{"compound": "β-silicon nitride", "system": "migration of the Ag interstitial, neutral charge state, unpaired electrons: 1", "method": "HSE06", "remark": "this method missed its lab check", "Em along [0 0 1] [eV]": 0.07}
{"compound": "monoclinic hafnium oxide", "system": "Hf vacancy hopping, 4- charge state", "method": "RPA+ on HSE06's orbitals", "remark": "not checked against measurements", "activation energy for one hop over the second-shortest distance (3.42 Å) [eV]": 3.15}
{"compound": "diamond-cubic silicon", "system": "migration of the Zr interstitial, 1+ charge state, unpaired electrons: 3", "method": "HSE06", "remark": "If the spin changes on the way, to 1 unpaired electrons, the barrier in r2SCAN could be as low as 2.15 eV; If the spin changes on the way, to 1 unpaired electrons, the barrier in HSE06 could be as low as 2.20 eV", "migration barrier in all three dimensions [eV]": 2.65}
{"compound": "ordered ferroelectric HZO", "system": "migration of the Cu interstitial, 2+ charge state, unpaired electrons: 1", "method": "r²SCAN", "Em along [1 0 0] [eV]": 1.84, "upper-bound estimate of the (0 1 0) in-plane migration energy barrier [eV]": 2.20, "upper limit of the migration energy for three-dimensional diffusion [eV]": 3.45}
{"compound": "SiC", "system": "S migration by the vacancy mechanism, 3C, on Si's site, paired with a vacancy of Si, charge 0, unpaired electrons: 2", "method": "HSE06", "remark": "this method missed its lab check", "migration barrier in all three dimensions [eV]": 4.72}
{"compound": "wurtzite aluminum nitride", "system": "migration of the Fe interstitial, 2+ charge state", "method": "HSE06", "remark": "At the highest saddle the closed shell isn't the lowest electronic state; If the spin changes on the way, to 4 unpaired electrons, the barrier in r2SCAN could be as low as 1.30 eV; In HSE06 the form with 4 unpaired electrons is 0.10 eV lower, and its own barrier is 1.11 eV; If the spin changes on the way, to 2 unpaired electrons, the barrier in r2SCAN in the smaller cell could be as low as 1.97 eV", "migration barrier in the (0 0 1) plane [eV]": 3.36}
{"compound": "β-gallium oxide", "system": "migration of the Zn interstitial, 2+ charge state", "method": "RPA+ on r2SCAN's orbitals", "remark": "this method missed its lab check", "Em along [0 1 0] [eV]": 0.62}
{"compound": "TaN", "space_group": "P-6m2", "system": "Cu migration by the vacancy mechanism, WC-type, on Ta's site, paired with a vacancy of Ta", "method": "r²SCAN", "remark": "1 of the search's elastic bands or relaxations gave no result, which could hide a lower path", "migration barrier in the (0 0 1) plane [eV]": 2.82, "max. ETS over solute jumps [eV]": 1.03, "upper limit of the migration energy for three-dimensional diffusion [eV]": 4.47}
{"compound": "GaAs", "system": "Ca migration by the interstitial mechanism, zinc-blende, charge +2", "method": "r²SCAN", "migration barrier in all three dimensions [eV]": 1.49}
{"compound": "zinc-blende ZnS", "system": "migration of the Ge interstitial, neutral charge state", "method": "r²SCAN", "remark": "this method missed its lab check", "migration barrier in all three dimensions [eV]": 0.71}
{"compound": "trigonal Na₁₄Mn₂O₉", "space_group": "P3̄, No. 147", "system": "migration of the Na interstitial, ion charge: 1, path: the easiest", "method": "r2SCAN+U on a learned potential's paths", "diffusion barrier [eV]": 0.67}
{"compound": "θ-alumina", "system": "migration of the Ru interstitial, 1+ charge state, unpaired electrons: 1", "method": "r²SCAN", "remark": "this method missed its lab check", "Em along [0 1 0] [eV]": 0.50}
{"compound": "zircon-type ZrSiO₄", "system": "migration of the Ni interstitial, neutral charge state", "method": "RPA+ on HSE06's orbitals", "remark": "this method missed its lab check", "Em along [0 0 1] [eV]": 0.03}
{"compound": "hexagonal lanthanum oxide", "system": "migration of the K interstitial, 1+ charge state", "method": "r²SCAN", "remark": "this method missed its lab check", "migration barrier in the (0 0 1) plane [eV]": 1.17}
{"compound": "BN", "system": "Ni migration by the interstitial mechanism, zinc-blende, charge +2, unpaired electrons: 2", "method": "r²SCAN", "remark": "this method missed its lab check", "migration barrier in all three dimensions [eV]": 1.27}
{"compound": "monoclinic zirconia", "system": "migration of the Zn interstitial, neutral charge state", "method": "r²SCAN", "remark": "this method missed its lab check", "energy barrier E_mig for migration at least along [0 1 0] [eV]": 2.67}
{"compound": "hexagonal Al₅C₃N", "space_group": "P6₃mc, No. 186", "system": "Al vacancy hopping, ion charge: 3, path: the easiest", "method": "HSE06 on a learned potential's paths", "diffusion barrier [eV]": 1.66}
{"compound": "zinc-blende indium phosphide", "system": "migration of the Be interstitial, 2+ charge state", "method": "HSE06", "migration barrier in all three dimensions [eV]": 1.08}
{"compound": "wolframite-type scandium tantalate", "space_group": "P2/c, No. 13", "system": "O vacancy hopping, ion charge: -2, path: the easiest", "method": "r2SCAN on a learned potential's paths", "diffusion barrier [eV]": 1.18}
{"compound": "wurtzite zinc oxide", "system": "migration of the B interstitial, 3+ charge state", "method": "HSE06", "migration barrier in the (0 0 1) plane [eV]": 1.22}
{"compound": "tetragonal strontium titanate", "system": "Vac_O-mediated S_O diffusion, 2+ charge state", "method": "RPA+ on r2SCAN's orbitals", "remark": "this method missed its lab check", "migration barrier in all three dimensions [eV]": 0.99}
{"compound": "ZnSe", "system": "N migration by the interstitial mechanism, zinc-blende, charge +1, unpaired electrons: 2", "method": "CCSD(T) embedded in RPA+", "remark": "If the spin changes on the way, to 0 unpaired electrons, the barrier in r2SCAN could be as low as 0.99 eV; If the spin changes on the way, to 0 unpaired electrons, the barrier in HSE06 could be as low as 1.06 eV; In r2SCAN, in the smaller cell, this record's own spin lies at only 0.99 eV at the highest saddle of the path with 0 unpaired electrons; this method missed its lab check", "migration barrier in all three dimensions [eV]": 1.43}
{"compound": "tetragonal BST50", "space_group": "I4mm, No. 107", "system": "O vacancy hopping, ion charge: -2, path: the easiest", "method": "HSE06 on a learned potential's paths", "diffusion barrier [eV]": 0.40}
{"compound": "1T-hafnium disulfide", "space_group": "P3̄m1, No. 164", "system": "S vacancy hopping, ion charge: -2, path: the easiest", "method": "HSE06 on a learned potential's paths", "diffusion barrier [eV]": 1.70}